First-principles data

* MoO2Br2 + SiH2Cl2 → MoO2BrCl + SiH2BrCl (gas-phase ligand exchange): PBE0-D3(BJ)//ωB97X-D3(BJ) (remark: not checked against measurements) activation enthalpy ΔH‡ at 298 K for the singlet pathway from isolated reactants 96.0 kJ/mol
* CoSi2 [Fm-3m], Sn migration by the interstitial mechanism: optB86b-vdW on r2SCAN geometries (remark: not checked against measurements) 3D migration barrier 2.52 eV, E_sol of Sn at the highest saddle point (μ_Sn = E_bulk) 5.65 eV
* clean (100)-oriented TiN surface, 1,2-ethanedithiol adsorbed, 1.16 nm² supercell, gas pressure 10 Pa: transition-state theory on rev-vdW-DF2//r2SCAN+rVV10 (remark: not checked against measurements; its electronic state is in doubt) log10(θ) at adsorption-desorption equilibrium for the intact molecule, 250 °C, reactions ignored -3.3
* gas-phase ion-pair formation e⁻ + BBr3(thf) → BBr3⁻ + THF⁺ + e⁻, thf: tetrahydrofuran: ωB97M-V//ωB97X-D3(BJ) (remark: not checked against measurements) thermodynamic threshold (T = 0 K) 9.31 eV
* the gas-phase dissociation ReO2H⁺ → ReO2 + H⁺: ωB97M-V//ωB97X-D3(BJ) (remark: not checked against measurements) energy of dissociation at 0 K 7.29 eV
* HCHO adsorbed on bare RuAl(110), coverage 1.00 per nm², intact: r2SCAN+rVV10 shortest O-Ru bond length between adsorbate and surface 2.24 Å, shortest C-Ru bond length between adsorbate and surface 2.14 Å, shortest O-Al bond length between adsorbate and surface 1.89 Å, shortest H-Ru bond length between adsorbate and surface 1.78 Å, maximum change in C–O bond length upon adsorption 0.173 Å, maximum change in C–H bond length upon adsorption 0.123 Å
* Al in place of Zr paired with a vacancy of O at the 180° domain wall on (010) in polar orthorhombic (Pca21) ZrO2, with the tetragonal pattern reversed and the polar layers in register, which is locally Pbca, charge +1, defect at (0, 0, 0) and (0.25, -0.25, 0.25) of the non-polar parent's cell, 3-fold O site, one defect per 54 Å² of wall: HSE06 on r2SCAN+rVV10 geometries (remark: not checked against measurements; uncorrected for its images' field, which can attract the wall) defect-to-DW binding energy (positive means attraction) -0.003 eV, abs(ΔE) between the two domains 0.001 eV
* glassy Hf2Si2O5N2, reaction Si-N + HF → Si-F + H-N of one molecule with one Si-N bond, one typical site, r(Si–N) = 1.7 Å, CN of attacked Si = 2 O + 2 N, CN of leaving N = 3 Si, θ(Si–N–Si) = 122°, 123° from the reacting bond: PBE0-D3(BJ) on r2SCAN+rVV10 geometries (remark: barely checked against measurements; a learned potential made the glass; probably about 0.2 eV too low, to judge by coupled cluster on molecules; the search is unsure in glasses with a metal; the attacked bond doesn't fully break; a higher saddle may lie on the way) transition-state energy relative to the gas-phase molecule and pristine glass 0.99 eV